{"compound": "polar Pca2₁ phase of HfO₂ with 12.5 cat.% Y and compensating vacancies on 3.12% of O sites", "system": "(001) thin film under -2% biaxial strain, one quasirandom Hf₂₈Y₄O₆₂ supercell", "method": "r2SCAN+rVV10", "effective coordination of Y atoms": 6.8, "mean bond length at Y sites [Å]": 2.268, "effective coordination of Hf atoms": 6.6, "mean bond length at Hf sites [Å]": 2.110, "effective coordination of O atoms": 3.4, "mean bond length at O sites [Å]": 2.123}
{"compound": "NaCl-type ZnO with Y on 4.17% of cation sites, compensated by 2.08% cation-site vacancies", "system": "0 GPa, Zn₄₅Y₂O₄₈ quasirandom supercell, single configuration", "method": "r2SCAN+rVV10", "effective coordination of Y atoms": 5.9, "mean bond length at Y sites [Å]": 2.230, "effective coordination of Zn atoms": 5.9, "mean bond length at Zn sites [Å]": 2.129, "effective coordination of O atoms": 5.8, "mean bond length at O sites [Å]": 2.132}